Simulation summary

orthorhombic AuSn₄(010)/cubic BaZrO₃(100) interface
functional: r2SCAN+rVV10
minimum atom–atom distance between film and substrate: 2.16 Å
interfacial dipole energy: 1.20 eV

tetragonal BaTiO₃(100)/cubic CaS(100)
functional: r2SCAN+rVV10 with HSE06 band edges
valence band offset ΔEv (positive if lower in CaS): -1.70 eV
conduction band offset ΔEc (positive if lower in CaS): -1.82 eV

tetragonal BaSe₃(100)/hexagonal WSe₂(0001)
functional: r2SCAN+rVV10 with HSE06 band edges
valence band offset ΔEv (positive if lower in WSe₂): -0.688 eV
conduction band offset ΔEc (positive if lower in WSe₂): -0.246 eV

P41212 MgAs4(103) on C2/c Y2MoO6(100), fit 2
functional: r2SCAN+rVV10 with HSE06 band edges
valence band offset ΔEv (positive if lower in Y₂MoO₆): 1.98 eV
conduction band offset ΔEc (positive if lower in Y₂MoO₆): 0.0548 eV

fcc Pt(111)/rhombohedral Bi₄Se₃(0001) interface
functional: r2SCAN+rVV10
work per unit area to separate the interface into two free surfaces: 1.72 J/m^2
minimum atom–atom distance between film and substrate: 2.66 Å
interfacial contact potential: 1.42 eV

fcc Ag(111)/hexagonal MoSe₂(0001) interface
functional: r2SCAN+rVV10
remark: this method failed a lab check: work of separation
work per unit area to separate the interface into two free surfaces: 0.771 J/m^2

cubic SrS(100)/pyrite-type RuSe₂(100) interface
functional: r2SCAN+rVV10
work per unit area to separate the interface into two free surfaces: 0.699 J/m^2
minimum atom–atom distance between film and substrate: 3.05 Å
interfacial dipole energy: -1.12 eV

1L-phosphorene contacted by Zn(0001)
functional: r2SCAN+rVV10 with HSE06 band edges
remark: this method failed a lab check: a barrier's change between two contacts, against spectra
φBn: 0.324 eV
φBp: 1.19 eV

rhombohedral Ba₂NF(101̄4)/cubic Si(110) interface, coincidence cell 3
functional: r2SCAN+rVV10
work per unit area to separate the interface into two free surfaces: 1.61 J/m^2
minimum atom–atom distance between film and substrate: 1.68 Å
interfacial dipole energy: -3.18 eV

amorphous Al₀.₅P₀.₅O₁.₇₁N₀.₁₉ in contact with GaN
functional: dielectric-dependent PBE0
remark: a learned potential made the glass
theoretical insulator band gap: 8.53 eV

HfO₂(010) [Pbca]/rhombohedral Sb₂Te₃(0001) interface
functional: r2SCAN+rVV10
work per unit area to separate the interface into two free surfaces: 0.393 J/m^2
minimum atom–atom distance between film and substrate: 2.89 Å
interfacial dipole energy: 0.637 eV

fcc Al(111)/orthorhombic Sn₂S₃(001) interface
functional: r2SCAN+rVV10
remark: this method failed a lab check: work of separation
work per unit area to separate the interface into two free surfaces: 1.04 J/m^2

(001) Fe₃Ni₁₂Zn surface in P4/mmm, tetragonal
functional: DFT-r2SCAN
surface energy: 2.18 J/m^2

cubic VN(100) contact on rhombohedral AlF₃(112̄0)
functional: r2SCAN+rVV10 with HSE06 band edges
remark: this method failed a lab check: a barrier's change between two metals on one substrate
φBn: 3.02 eV
φBp: 7.72 eV

I4/mmm Ba2SnO4(001) on Fm-3m CaS(100)
functional: r2SCAN+rVV10
work per unit area to separate the interface into two free surfaces: 1.06 J/m^2
minimum atom–atom distance between film and substrate: 2.58 Å
interfacial dipole energy: -2.39 eV

hexagonal NbSe₂(0001)/corundum-type Mg₄Nb₂O₉(0001) interface
functional: r2SCAN+rVV10
minimum atom–atom distance between film and substrate: 2.72 Å
interfacial dipole energy: 0.197 eV